Computed values

Q: What does PET-OMat-S (machine-learned potential) give for TbNi4Si [Cmmm] (-0.5% biaxial strain in the (001) plane)?
A: The energy relative to the unstrained cell is 0.528 meV/atom and the mean in-plane stress, positive in tension is -1.289 GPa.

Q: What does PET-OMat-S (machine-learned potential) give for sarcopside-type Ni3P2O8 (+2% uniaxial strain along [010])?
A: The energy relative to the unstrained cell is 2.427 meV/atom and the uniaxial stress, positive in tension is 3.538 GPa.

Q: What does PET-OMat-S (machine-learned potential) give for Al3Ag2 [No. 164] (-1.5% uniaxial strain along [0001])?
A: The energy relative to the unstrained cell is 1.342 meV/atom and the uniaxial stress, positive in tension is -1.621 GPa.

Q: What does DFT-PBEsol give for lithium indate [No. 141] (+1.2% biaxial strain in the (100) plane)?
A: The energy relative to the unstrained cell is 1.068 meV/atom and the mean in-plane stress, positive in tension is 1.577 GPa.